{"formula": "TiGeSi", "sg": "Imm2, #44", "xc": "PBE", "lattice constant a [Å]": 3.044, "b-axis lattice constant [Å]": 3.494, "unit cell dimension c [Å]": 8.618, "D_calc [g/cc]": 5.384, "average nearest-neighbor distance ⟨dNN⟩ [Å]": 2.708, "minimum interatomic distance [Å]": 2.691}
{"formula": "CoAg", "sg": "P-6m2", "xc": "PBEsol", "lattice constant a [Å]": 2.665, "unit cell dimension c [Å]": 4.479, "D_calc [g/cc]": 10.05, "average nearest-neighbor distance ⟨dNN⟩ [Å]": 2.665, "minimum interatomic distance [Å]": 2.665}
{"formula": "TaVWN3", "sg": "P-6", "xc": "r2SCAN", "lattice constant a [Å]": 5.097, "unit cell dimension c [Å]": 2.816}
{"formula": "CaZnC2O6", "sg": "R-3", "case": "Al substituting for C, 1 in 8", "xc": "r2SCAN", "lattice constant a [Å]": 4.833, "unit cell dimension c [Å]": 16.03, "mean distance between the dopant and its 3 nearest neighbours [Å]": 1.760, "per-atom volume change ΔV/V0 [%]": 1.003}
{"formula": "La4Pb3", "sg": "I-43d, #220", "case": "Ag incorporated on the Pb sublattice, 1/12 substitution", "xc": "r2SCAN", "lattice constant a [Å]": 9.893, "mean distance between the dopant and its 8 nearest neighbours [Å]": 3.430, "per-atom volume change ΔV/V0 [%]": -0.931}
{"formula": "CdHg2ZnTe4", "sg": "Pmm2, #25", "case": "As incorporated on the Te sublattice (next to 2 Hg and 2 Zn), doped with 12.5% arsenic", "xc": "PBE", "lattice constant a [Å]": 4.512, "b-axis lattice constant [Å]": 9.110, "unit cell dimension c [Å]": 6.530, "mean distance between the dopant and its 4 nearest neighbours [Å]": 2.546, "per-atom volume change ΔV/V0 [%]": -3.462}
{"formula": "LaIrSi3", "sg": "I4mm, #107", "case": "Ge incorporated on the Si sublattice (5-fold site), 1/15 substitution", "xc": "r2SCAN", "lattice constant a [Å]": 4.296, "unit cell dimension c [Å]": 9.897, "mean distance between the dopant and its 5 nearest neighbours [Å]": 2.638, "per-atom volume change ΔV/V0 [%]": 0.671}
{"formula": "InAlGa2Sb4", "sg": "Pmm2", "case": "Cd substituting for Al, 1 in 4", "xc": "PBE", "lattice constant a [Å]": 4.480, "b-axis lattice constant [Å]": 8.954, "unit cell dimension c [Å]": 6.358, "mean distance between the dopant and its 4 nearest neighbours [Å]": 2.799, "per-atom volume change ΔV/V0 [%]": 0.811}